Simulation summary

## α-cristobalite SiO$_{2}$(101) slab bearing 4.9 single silanols (≡Si-OH) per square nanometer of surface, loss peak (mostly the O-H stretch of hydrogen-bonded OH bonded to Si; the higher in wavenumber of 2 such) in the infrared difference spectrum (after less before, reacting groups only, field normal to the surface, 20 cm-1 line width) of the step O-Mo(NMe2)3* → O-MoH(NMe2)2* + MeN=CH2 (earlier: Mo(NMe2)4 binds at O-H and loses NMe2 as HNMe2), A$_{cell}$ = 1.6 nm²
r²SCAN+rVV10 results
remark: not checked against measurements; the product may have lower forms
IR band strength lost per cell, taken as that of one line with the same peak amplitude: 14 km/mol